PbGa2I6 in R3
functional: r2SCAN+rVV10
electron mass (in the ab plane): 0.69 m_e
electron mass (along c): 6.3 m_e

CaPdVO₅ in P1̄, triclinic
functional: r2SCAN
electron mass (along c): 0.21 m_e
electron mass (at 18° from b): 22 m_e

CuIBr₃ in P1̄, triclinic
functional: r2SCAN+rVV10
electron mass (along [1−10]): 0.12 m_e
electron mass (at 4° from [110]): 4.7 m_e
electron mass (at 4° from the normal to the ab plane): 43 m_e

Sr3CeTh2N6 in C2/m
functional: r2SCAN
electron mass (at 5° from c): 2.9 m_e
electron mass (at 5° from the normal to the bc plane): 3.7 m_e
electron mass (along b): 3.9 m_e

Ca₂PbVCl₈ in P2/m, monoclinic
functional: r2SCAN+U+rVV10
electron mass (at 5° from the normal to the ab plane): 1.9 m_e
electron mass (along b): 5.4 m_e
electron mass (at 5° from a): 14 m_e

K2LaPmTe4 in P2/m
functional: r2SCAN+rVV10
electron mass (at 7° from a): 0.50 m_e
electron mass (along b): 0.51 m_e
electron mass (at 7° from the normal to the ab plane): 0.75 m_e

ordered TiI₀.₅Br₁.₅ in Pmn2₁, orthorhombic
functional: r2SCAN+U+rVV10
electron mass (along b): 3.1 m_e
electron mass (along a): 4.7 m_e

Zr₂Ni₂InBi in I4̄2d, tetragonal
functional: r2SCAN
electron mass (in the ab plane): 0.64 m_e
electron mass (along c): 0.61 m_e